Simulation summary

Formula; Space group; Case; Theory; Result
Sc2Nb2CN3; R-3m; -; DFT-PBEsol; "lattice constant a 3.152 Å; lattice constant c 30.84 Å; density 6.190 g/cm³; mean distance to the nearest neighbour 2.201 Å; shortest distance from Nb to its first shell of neighbours 2.173 Å; longest distance from Nb to its first shell of neighbours 2.198 Å"
CrTi4NbN6; P-3m1; +0.5% uniaxial strain along [0001]; DFT-PBEsol; mean transverse strain -0.135 %